formula; space group; case; functional; result
Zr5SiSb3; P63/mcm; Sn substituting for Sb, 16.7% Sn; r2SCAN+rVV10; density of states within about 0.4 eV of the Fermi energy 0.411 states/eV per atom
(010) Sb4SeTe5 surface; C2/m, No. 12; film thickness 4.2 Å; HSE06; computed lowest direct bandgap 1.815 eV
In2GaP3; Imm2; (010) surface, 12.1 Å film; r2SCAN; "mean nearest-neighbour (NN) spacing 2.430 Å; slab thickness d between the centres of the outermost atoms 10.42 Å; shortest interatomic distance 2.366 Å"
tungsten monoboride; C2/c, No. 15; neutral tungsten monovacancy (V(W)), supercell size: 32 atoms; r2SCAN; density of states within about 0.4 eV of the Fermi energy 0.293 states/eV per atom
β-niobium hemicarbide; -; -; PBEsol; average volume per atom 14 Å³ per atom
(001) hafnium titanate surface; P2_1, No. 4; film thickness 15.1 Å; PBE; ionization potential (IP) 4.4 eV
(101) Ni2TlS2 surface; I4/mmm, No. 139; film thickness 3.6 Å; PBEsol; density of states within about 0.2 eV of the Fermi energy 0.611 states/eV per atom
eta-AuSn4; Ccce; -; AM05; density of states within about 0.4 eV of the Fermi energy 0.393 states/eV per atom
zinc-blende ZnSe; F-43m; neutral Zn interstitial, 32-atom cell; PBEsol; maximum atomic displacement in the host lattice 0.103 Å
(100) CaNiGeH surface; P4/nmm, No. 129; film thickness 5.9 Å; PET-OMat-S (machine-learned potential); surface formation energy 0.9 J/m2
Hf4AgZnAl2Ga4; P-1, No. 2; -; PBEsol; "ρ_calc 10.11 g/cm^3; mean nearest-neighbour (NN) spacing 2.728 Å; cell parameter a 5.164 Å; b lattice parameter 5.195 Å; cell parameter along the c axis 9.063 Å; average distance from Al to its 6 nearest neighbors 2.605 Å"
Al2InGaSe4; -; isolated sheet; HSE06@PBE; "computed max. energy gap near E_F 2.793 eV; computed E_LUMO − E_HOMO 2.793 eV"